Task: estimate the ωB97M-V//ωB97X-D3(BJ) (ωB97X-V for some structures) result for the gas-phase oxidative addition Ru(cymene) + CH3OH → RuH(cymene)(CH3O) (cymene: p-cymene) (remark: this method missed its lab check on activation energies).
Answer: ΔH‡ (298 K, singlet path, vs. separated reactants) -7.1 kJ mol⁻¹

Task: estimate the ωB97M-V//ωB97X-D3(BJ) result for the gas-phase abstraction Rh(MeCp)(chd) + F → Rh(cyclo[C(CH2)CHCHCHCH])(chd) + HF (chd: 1,3-cyclohexadiene) (remark: this method missed its lab check on activation energies).
Answer: doublet TS enthalpy relative to isolated reactants (T = 298 K) -151.0 kJ mol⁻¹

Q: What does r2SCAN-D4//ωB97X-D3(BJ) give for the gas-phase protolysis Sc(MeCp)3 + HI → Sc(MeCp)2I + MeCpH (MeCpH: 1-methylcyclopentadiene) (remark: the same calculation in ωB97M-V missed its lab check on activation energies)?
A: The ΔH‡ (298 K, singlet path, vs. separated reactants) is -9.9 kJ mol⁻¹.

Task: estimate the PBE0-D3(BJ)//ωB97X-D3(BJ) result for the gas-phase protolysis Ta(CH3)3Cl2 + HBr → Ta(CH3)3BrCl + HCl (remark: the same calculation in ωB97M-V missed its lab check on activation energies).
Answer: ΔH‡ (298 K, singlet path, vs. separated reactants) 38.0 kJ mol⁻¹

Q: What does ωB97M-V//ωB97X-D3(BJ) give for the gas-phase reaction Pt(CH₃)I(CO)₂ + HI → PtI₂(CO)₂ + CH₄ (remark: this method missed its lab check on activation energies)?
A: The ΔH‡ (298 K, singlet path, vs. separated reactants) is 94.4 kJ mol⁻¹.

Q: What does r2SCAN-D4//ωB97X-D3(BJ) give for the gas-phase silylation WH2Cp2 + Si2Cl6 → WH(SiCl3)Cp2 + SiHCl3 (remark: not checked against measurements; part of the path wasn't followed, so the barrier may be higher)?
A: The ΔH‡ (298 K, singlet path, vs. separated reactants) is 80.4 kJ mol⁻¹.

Task: estimate the PW6B95-D3(BJ)//ωB97X-D3(BJ) result for the gas-phase silylation CuI + SiH2Cl2 → Cu(SiHCl2) + HI (remark: not checked against measurements; the saddle lies below the separated products).
Answer: ΔH‡ (298 K, singlet path, vs. separated reactants) 77.0 kJ mol⁻¹

Task: estimate the ωB97M-V//ωB97X-D3(BJ) result for the gas-phase protolysis Ru(Me-amd)2(CO)2 + N2H4 → Ru(Me-amd)(NH2NH)(CO)2 + HMe-amd (HMe-amd: N,N'-dimethylacetamidine, Me-amd: N,N'-dimethylacetamidinate) (remark: this method missed its lab check on activation energies; the saddle lies below the separated products).
Answer: ΔH‡ (298 K, singlet path, vs. separated reactants) -21.3 kJ mol⁻¹

Q: What does r2SCAN-D4//ωB97X-D3(BJ) give for the protolytic ligand substitution of Al(CH₃)₂Cl(g) with CH₃C(O)OH(g) that produces Al(CH₃C(O)O)(CH₃)₂(g) and releases HCl(g) (remark: the same calculation in ωB97M-V missed its lab check on activation energies)?
A: The ΔH‡ (298 K, singlet path, vs. separated reactants) is -25.9 kJ mol⁻¹.

Q: What does r2SCAN-D4//ωB97X-D3(BJ) give for the gas-phase protolysis NbCp(CO)4 + HI → NbI(CO)4 + CpH (remark: the same calculation in ωB97M-V missed its lab check on activation energies)?
A: The ΔH‡ (298 K, singlet path, vs. separated reactants) is 106.5 kJ mol⁻¹.

Task: estimate the CCSD(T)//ωB97X-D3(BJ) result for the gas-phase abstraction HfCl4 + GeH3 → HfCl3 + GeH3Cl (remark: the same calculation in ωB97M-V missed its lab check on activation energies; the saddle lies below the separated products; a lower saddle may exist; strong spin-orbit coupling is left out; its basis overbinds saddles with such heavy atoms, so the barrier is probably too low).
Answer: doublet TS enthalpy relative to isolated reactants (T = 298 K) 70.3 kJ mol⁻¹

Q: What does PBE0-D3(BJ)//ωB97X-D3(BJ) give for the gas-phase reaction of V(N(CH₃)₂)4 with SiH₄ to form V(N(CH₃)₂)3(SiH₃) and HN(CH₃)₂ (remark: not checked against measurements)?
A: The doublet TS enthalpy relative to isolated reactants (T = 298 K) is 115.4 kJ mol⁻¹.